According to HSE06 (relaxed in HSE06), an interstitial O2 molecule in 1:3:6 amorphous In-Ga-Zn oxide (ratio In:Ga:Zn) (remark: a learned potential made the glass; not checked against measurements, and a related check on crystals missed) has a standard deviation over sites beside voids of the effective correlation energy U of 0.39 eV. At the HSE06 (relaxed in HSE06) level, molecular O2 at an interstitial site in a-Ga2O3 (remark: a learned potential made the glass; not checked against measurements, and a related check on crystals missed) shows a standard deviation over sites beside voids of the effective correlation energy U of 0.63 eV. According to HISS, an interstitial O2 molecule in 3:1:2 amorphous In-Ga-Zn oxide (ratio In:Ga:Zn) (remark: a learned potential made the glass; not checked against measurements, and a related check on crystals missed) has a standard deviation over sites beside voids of the effective correlation energy U of 0.73 eV. According to HSE06 (relaxed in HSE06), an interstitial O2 molecule in 4:1:1 amorphous In-Ga-Zn oxide (ratio In:Ga:Zn) (remark: a learned potential made the glass; not checked against measurements, and a related check on crystals missed) has a standard deviation over sites beside voids of the effective correlation energy U of 0.38 eV. At the HISS level, an interstitial O2 molecule in a-InZnO with In:Zn = 5:1 (remark: a learned potential made the glass; not checked against measurements, and a related check on crystals missed) shows a standard deviation over sites beside voids of the effective correlation energy U of 0.46 eV. At the DD-PBE0 level, an interstitial O2 molecule in a-InZnO with In:Zn = 1:2 (remark: a learned potential made the glass; not checked against measurements, and a related check on crystals missed) shows a standard deviation over sites beside voids of the effective correlation energy U of 0.45 eV.